Q: What does HSE06 hybrid DFT give for tetragonal MgLaAgSi2(100) surface in I-4m2 (4.2 Å film)?
A: The ionization potential is 3.2 eV.

Task: estimate the r2SCAN+rVV10+SOC result for monoclinic HfNb2Mo8(110) surface in C2/m (9.3 Å film).
Answer: calculated VBM–CBM gap 0.0 eV

Q: What does HSE06 hybrid DFT give for the (11-20) surface of Li2PbF6 in P-31m (5.0 Å film)?
A: The ionization potential is 10.3 eV.

Q: What does HSE06 hybrid DFT give for a W substitutional on Ta in orthorhombic TiTa2B4 in Immm (1 in 10)?
A: The D(E) averaged from about 0.4 eV below to about 0.4 eV above EF is 0.175 states/eV per atom.

Q: What does TM give for a neutral La-on-Ta antisite in LaTa2Ir2 in I4/mmm (25-atom cell, from the pure elements) (remark: doubtful: it includes the strain energy of another functional's geometry)?
A: The formation energy E_f is 1.0 eV.

Q: What does DFT-LDA give for monoclinic V2WSi5Ge in C2?
A: The D(E) averaged from about 0.4 eV below to about 0.4 eV above EF is 0.416 states/eV per atom.

Q: What does HSEsol give for a neutral Al-on-W antisite in Nb6WAl in Pm-3 (32-atom cell)?
A: The D(E) averaged from about 0.4 eV below to about 0.4 eV above EF is 0.716 states/eV per atom.

Q: What does HISS give for rhombohedral HgZn2S2Se(11-20) surface in R3m (9.8 Å film)?
A: The calculated direct gap Eg,dir is 2.446 eV.

Task: estimate the DFT (PBEsol) result for the (010) surface of Mn2Ag2AlS6 in C2/m (15.2 Å film).
Answer: calculated VBM–CBM gap 0.0 eV

Task: estimate the sX-LDA result for tetragonal YBiSe in P4/nmm (remark: doubtful: the k-mesh, or the interpolation on it, may be too coarse).
Answer: D(E) averaged from about 0.4 eV below to about 0.4 eV above EF 0.102 states/eV per atom

Task: estimate the HSE06 hybrid DFT result for a neutral vacancy on the Rb sublattice in tetragonal RbAgI2 in I-4m2 (36-atom cell).
Answer: calculated width of the largest electronic gap close to EF 3.282 eV and calculated ε(lowest unoccupied) − ε(highest occupied) 0.000 eV

Q: What does r2SCAN meta-GGA give for cubic ZrRhZnIn in F-43m?
A: The enthalpy of formation is -0.6 eV per atom.

Q: What does HSE06 hybrid DFT give for orthorhombic Ca3MgCuSe5 in Imm2?
A: The calculated VBM–CBM gap is 0.0 eV.

Task: estimate the HSEsol result for the (110) surface of Pt3Pd2 in I4/mmm (7.8 Å film).
Answer: electron work function 5.5 eV

Task: estimate the r2SCAN+rVV10 result for tetragonal Mg2AgAlS4(100) surface in I-42m (8.5 Å film).
Answer: conduction band minimum below the vacuum level 4.6 eV

Task: estimate the LAK result for monoclinic Cs4Bi2O5 in Cm.
Answer: me* 1.32 m0

Task: estimate the DFT-LDA result for Mn2AuS4 in Fd-3m.
Answer: D(E) averaged from about 0.4 eV below to about 0.4 eV above EF 0.627 states/eV per atom, spin polarisation near the Fermi level -56.54 % and largest single-site spin moment (m_max) 2.272 μ_B

Task: estimate the DFT (PBEsol) result for a neutral vacancy on the Se sublattice (next to 1 Ga and 3 Mn) in rhombohedral Mn3GaVSe8 in R3m (26-atom cell, from the pure elements) (remark: doubtful).
Answer: formation energy E_f 1.9 eV

Q: What does HSE06 hybrid DFT give for tetragonal Ag4Al5(100) surface in I4/mmm (8.6 Å film) (remark: doubtful)?
A: The D(E) averaged from about 0.2 eV below to about 0.2 eV above EF is 0.262 states/eV per atom.

Task: estimate the WC result for orthorhombic InGa2AsSb2 in Imm2 (remark: doubtful: it includes the strain energy of another functional's geometry).
Answer: enthalpy of formation -0.2 eV per atom

Q: What does HSE06 hybrid DFT give for tetragonal V6Ga2C(101) surface in I4/mmm (8.8 Å film) (remark: doubtful: it includes the strain energy of another functional's geometry)?
A: The specific surface energy is 2.4 J/m².

Task: estimate the DFT (PBEsol) result for tetragonal V2Ni10AsP in I4/mmm.
Answer: magnetic moment per atom 0.1 μB per atom

Task: estimate the rVV10 result for monoclinic Zr3S2Se4 in C2/m.
Answer: enthalpy of formation -1.4 eV per atom

Q: What does DFT (PBEsol) give for tetragonal La5As4S(110) surface in I4/mmm (6.1 Å film)?
A: The D(E) averaged from about 0.2 eV below to about 0.2 eV above EF is 0.325 states/eV per atom.